DFT results

At the r²SCAN+rVV10 level, an unsupported (001) nanosheet comprising 6 cationic layers of antipolar Pbca-Hf0.5Zr0.5O2 (10.0 × 5.2 × 5.1 Å cell setting, Hf/Zr ordered in alternate layers, 2 O removed per 53 Å² of each surface and 2 F added per atom removed) (remark: not checked against measurements) shows an interlayer separation Δz between cation planes 1 and 2 (plane 1 at the surface, two-face average) of 2.465 Å, an interlayer separation Δz between cation planes 2 and 3 (plane 1 at the surface, two-face average) of 2.527 Å and an interlayer separation Δz between cation planes 3 and 4 (plane 1 at the surface, two-face average) of 2.523 Å. At the r²SCAN+rVV10 level, a free-standing α-PbO2-type (Pbcn) TiO2(001) slab with 2 cation layers (indices defined for lattice constants 4.5, 5.5, 4.9 Å, nothing adsorbed) (remark: not checked against measurements; the film left that phase as it relaxed, and what it became depends on the search) shows an interlayer separation Δz between cation planes 1 and 2 (plane 1 at the surface, two-face average) of 2.040 Å. According to r²SCAN+rVV10, an isolated slab of 4 cation layers cleaved from bulk rutile GeO2 (P42/mnm) along the (110) plane ((2×1) surface cell, 1 extra O in peroxide form per face per 36 Å²) (remark: not checked against measurements) has an interlayer separation Δz between cation planes 1 and 2 (plane 1 at the surface, two-face average) of 3.121 Å and an interlayer separation Δz between cation planes 2 and 3 (plane 1 at the surface, two-face average) of 3.121 Å.